DFT results

Within r2SCAN, a free-standing 0.8 nm thick (10-10) film of Pd2Al3 [P-3m1] (7 atomic layers, both faces Al-terminated, 300 K, current along [1-210]) (remark: not checked against measurements) is found to have a ballistic conductance per width (Fermi level shifted by -0.2 eV) of 3.84 G₀/nm, a ballistic conductance per width (Fermi level shifted by -0.1 eV) of 4.18 G₀/nm, a ballistic conductance per width (Fermi level shifted by +0.1 eV) of 4.42 G₀/nm and a ballistic conductance per width (Fermi level shifted by +0.2 eV) of 5.51 G₀/nm. A complex of an interstitial hydrogen atom and a silicon monovacancy in 4H-SiC [P6$_3$mc] (on the quasi-cubic site of Si, net spin 1 μB at charge -2 and 0 μB at charge -3) was studied in HSE06, where its mass-weighted displacement ΔQ between the charge states (-2/-3) equals 0.75 amu^½ Å and its largest displacement of an atom between the charge states (-2/-3) equals 0.07 Å. Within PBEsol ΔSCF on HSE06 geometries, an O atom (bonded to 3 Hf at 2.06 to 2.22 Å; 2.2 Å from the defect's centre; 2.2 Å into the amorphous HfO2 from the interface) at an O vacancy with added H (charge +1; 1.2 Å into the amorphous HfO2 from the interface) in a stack of amorphous HfO$_2$/amorphous SiO$_2$ heterostructure (remark: atoms' shifts narrowly missed their lab check; one small model of the interface) is found to have a core-level O 1s binding-energy shift (relative to the same atom without the defect) of 0.32 eV, an initial-state part of the O 1s shift (relative to the same atom without the defect) of 0.36 eV and a final-state (screening) part of the O 1s shift (relative to the same atom without the defect) of -0.04 eV. Within r2SCAN, an In atom (bonded to 6 O; 3.94 Å from the defect) at interstitial H (charge -1; as H on metal; nearest metals Zn at 1.7 Å, Zn at 1.8 Å, Zn at 1.9 Å, Ga at 3.5 Å and In at 3.5 Å) in amorphous oxide with a metal composition of In:Ga:Zn = 2:1:3 (remark: not checked against measurements; a learned potential made the glass; usually not the lowest form at this charge; includes a lasting rearrangement of the glass; without the cell's charged background, about 0.2 eV higher per unit of positive charge; with the core hole its sign may differ) is found to have an initial-state In 1s binding-energy shift (relative to its element's mean in the defect-free film) of -0.09 eV and an initial-state In 1s binding-energy shift (relative to the same atom without the defect) of 0.10 eV.